ordered Ta1.75Nb0.25N in P3m1, neutral point defect v_Nb, 48-atom cell, from the pure elements
functional: BEEF-vdW
remark: doubtful: it includes the strain energy of another functional's geometry
formation enthalpy: 2.54 eV

VTiTaC3 in P3m1, neutral point defect O_i, 24-atom cell, from the pure elements
functional: HSE06
remark: doubtful: it includes the strain energy of another functional's geometry
formation enthalpy: 2.79 eV

La3Ni8Sn in Cm, neutral point defect v_Ni (site 1 of 4), 36-atom cell, from the pure elements
functional: r2SCAN
formation enthalpy: -0.43 eV

La8Ge5Sb in I-4, neutral point defect Sb_Ge (site 2 of 2), 28-atom cell, from the pure elements
functional: HSE06
remark: doubtful: it includes the strain energy of another functional's geometry
formation enthalpy: -0.81 eV

ordered In0.25Al0.75As in I2_12_12_1, neutral point defect v_As (next to 3 Al and 1 In), 32-atom cell, from the pure elements
functional: HSE06
remark: doubtful: it includes the strain energy of another functional's geometry
formation enthalpy: 3.86 eV

ordered Hf0.75Zr0.25Se1.75Te0.25 in P3m1, neutral point defect v_Hf (site 2 of 3), 36-atom cell, from the pure elements
functional: mBEEF
remark: doubtful: it includes the strain energy of another functional's geometry
formation enthalpy: 7.91 eV

TaPt2 in Immm, neutral point defect H_i, 27-atom cell, Ta-rich
functional: r2SCAN
formation enthalpy: 0.65 eV

BiSb5Te9 in P3m1, neutral point defect v_Te (site 9 of 9), 45-atom cell, from the pure elements
functional: SCAN
remark: doubtful: it includes the strain energy of another functional's geometry
formation enthalpy: 1.72 eV

Y2PtSi in Amm2, neutral point defect v_Pt, 24-atom cell, from the pure elements
functional: SevenNet-0 (machine-learned potential)
formation enthalpy: 2.71 eV

TiMo3Te8 in Pmm2, neutral Te vacancy (site 2 of 4), 24-atom cell, from the pure elements
functional: r2SCAN+rVV10
formation enthalpy: 3.20 eV

HgZnSe2 in P3m1, neutral Se vacancy (site 6 of 8), 48-atom cell, from the pure elements
functional: r2SCAN+D3(BJ)
remark: doubtful: it includes the strain energy of another functional's geometry
formation enthalpy: 2.28 eV

famatinite-type In0.25Ga0.75P in I-42m, neutral point defect P_Ga (site 1 of 2), 32-atom cell, from the pure elements
functional: PBEsol+D3
remark: doubtful: it includes the strain energy of another functional's geometry
formation enthalpy: 2.42 eV